vdW-DF predicts that Mg2 O7 Zn5 (space group Imm2) (Imm2 chemical order, 43% hetero-pairs) has an energy relative to the Imm2 ordering with 29% unlike pairs of -4.485 meV per atom.